Calculated properties

According to r²SCAN+rVV10, a freestanding (100)-oriented Hf₀.₅Zr₀.₅O₂ thin film 6 cation layers thick, cut from the ferroelectric orthorhombic Pca2_1 phase (polar direction c, Hf/Zr/Hf/Zr plane sequence, each surface loses 2 O and gains as many NH per 26 Å² cell) (remark: the same calculation in HSE06 missed its lab check; sensitive to the arrangement of H; the k-mesh can miss a band edge) has an ionisation energy from the bulk band edge (polarisation's positive face) of 5.82 eV and an ionisation energy I from bulk Ev at the surface with negative bound charge of 5.99 eV.

According to one-shot HSE06 on r²SCAN+rVV10 orbitals and geometries, a slab model of the tetragonal HfO₂ (101) surface (P42/nmc, free-standing, 8 cation layers) (indices based on a 3.6 × 3.6 × 5.2 Å unit cell, bare surfaces) (remark: this method missed its lab check; the k-mesh can miss a band edge) has an ionization energy from the bulk VBM averaged over both surfaces of 8.34 eV.

According to one-shot HSE06 on r²SCAN+rVV10 orbitals and geometries, a freestanding (001)-oriented ZrO₂ thin film 8 cation layers thick, cut from the ferroelectric orthorhombic Pca2_1 phase (c as the polar axis, unpassivated, surface polarity assigned as cleaved) (remark: not checked against measurements; the film left that phase as it relaxed, and what it became depends on the search; the k-mesh can miss a band edge) has an ionization energy at the positive polar face of 8.12 eV, a VBM depth below the vacuum level of the negative polar face of 8.16 eV, an EA of the positively polarized surface of 3.00 eV, an electron affinity (negative polarization face) of 3.04 eV and a theoretical electronic band gap (counting any surface states) of 5.13 eV.

According to r²SCAN+rVV10, a free-standing (100) film of 6 cation layers cut from rutile (P42/mnm) SnO2 (2×1 cell, with 1 NH3 taken up on each face per 30 Å² cell) (remark: not checked against measurements; sensitive to the arrangement of H; the k-mesh can miss a band edge) has an average ionization potential of the two surfaces of 6.36 eV, an electron affinity referenced to the mean vacuum level of the two surfaces of 4.20 eV and a theoretical electronic band gap (counting any surface states) of 2.16 eV.

According to HSE06 on r²SCAN+rVV10 geometries, a suspended 8-cation-layer-thick TiO₂ membrane cut parallel to the (001) plane of anatase (I41/amd) (pristine surface) (remark: not checked against measurements; the k-mesh can miss a band edge) has an average ionization potential of the two surfaces of 7.50 eV, an electron affinity referenced to the mean vacuum level of the two surfaces of 4.23 eV and a theoretical electronic band gap (counting any surface states) of 3.27 eV.